When TaV2Mn (Immm) is calculated with MACE-MPA-0 (machine-learned potential), the cell volume per atom is 14 Å³/atom.